Simulation summary

carbon [Fd-3m, #227], Mg–O defect pair (Mg_C–O_C), charge +2, spin 1, about C3v symmetry, nucleus: C with 4 C at 1.49 to 1.55 Å, 1.49 Å from the atom with the most spin, mean of 6 alike; DD-PBE0 on HSE06 geometries; isotropic ¹³C hyperfine coupling a -6.15 MHz; axial ¹³C hyperfine coupling b (A∥ = a + 2b) 1.50 MHz; net spin on the atom (in its Voronoi cell) 0.013 electrons